crystal & space group & system & method & result \\
\hline
Hf3ZrSb2As2 & P3m1 & neutral Sb vacancy (V_Sb) (next to 6 Hf), 32-site supercell & r2SCAN & density of states within about 0.4 eV of the Fermi energy 0.380 states/eV per atom \\
intermetallic TaPt3 & Pmmn & - & HSE06 & density of states within about 0.4 eV of the Fermi energy 0.388 states/eV per atom \\
intermetallic Fe3Ga2 & - & slab model of the (10-11) surface, ca. 8 Å thick, outermost iron exchanged for molybdenum & PBEsol & density of states within about 0.2 eV of the Fermi energy 0.900 states/eV per atom; electron spin polarization in an energy window around E_F 6.13 %; max. atomic spin moment m_s 1.908 μ_B \\
geikielite (MgTiO3) & R-3 & Cd-for-Ti substitution (Cd_Ti), doped with 7.14% cadmium & HSE06 & a 5.063 Å; c lattice constant 13.93 Å; average distance from the dopant site to its 6 nearest neighbors 2.165 Å; volumetric strain based on volume per atom 1.239 % \\
HfTa2Nb2C5 (hafnium tantalum niobium carbide) & R-3m & neutral Hf vacancy (V_Hf), 40-site supercell & r2SCAN & density of states within about 0.4 eV of the Fermi energy 0.299 states/eV per atom \\
intermetallic Ti7Cu3Al4 & P4mm & Sn-for-Al substitution (Sn_Al) (site 2 of 4), doped with 25% tin & r2SCAN & a 2.861 Å; c lattice constant 26.76 Å; average distance from the dopant site to its 12 nearest neighbors 2.951 Å; volumetric strain based on volume per atom 3.222 % \\
CsRb3Br4F4 & Amm2 & - & PBEsol & isotropic aggregate V_S 1.422 km s⁻¹; Debye temperature from elastic wave velocities 157.7 K \\
HMnOCl & Cmc2_1 & - & r2SCAN & a 3.491 Å; b 6.033 Å; c lattice constant 10.29 Å \\